DFT results

According to LDA, CoSnPb [Ima2, orthorhombic] (remark: doubtful: the cell and its end members may not have kept one structure) has an E<sub>mix</sub> (ref. CoSn<sub>2</sub> and CoPb<sub>2</sub>, both I4/mcm) of 22.86 meV/atom.
According to HSE06, Co<sub>2</sub>Sn<sub>3</sub>Pb [Fmm2, orthorhombic] (remark: doubtful: the cell and its end members may not have kept one structure) has an E<sub>mix</sub> (ref. CoSn<sub>2</sub> and CoPb<sub>2</sub>, both I4/mcm) of 22.39 meV/atom.